Simulation summary

Ni2V8O15 [C2/c] / r²SCAN+U / net magnetization 0.40 μB/atom
La5AuIn2 [Pbam] / r²SCAN / net magnetization 0.00 μB/atom
TiNiGa [P-62m] / GGA-PBEsol / net magnetization 0.00 μB/atom
BiCo2O6 [P42/mnm] / r²SCAN / net magnetization 0.31 μB/atom
ordered NaIn0.5Al0.5S2 [I-4] / r²SCAN / net magnetization 0.00 μB/atom
TiTa2C3 [Immm] / r²SCAN / net magnetization 0.00 μB/atom
LuBiS3 [R3c] / HSE / net magnetization 0.00 μB/atom
Li4BaPd2 [P4_2/mnm] / r²SCAN / net magnetization 0.00 μB/atom